Compound & System & Functional & Remark & C_Q (e²qQ/h) of ⁶⁷Zn [MHz] \\
\hline
low-density a-InGaZnO4 (ρ = 4.75 g/cm³) & Zn atom (bonded to 4 O at 1.91 to 2.11 Å), defect-free, melt-quenched sample 2 & HSE06 on r2SCAN geometries & such values missed their lab check; a learned potential made the glass & 35.2 \\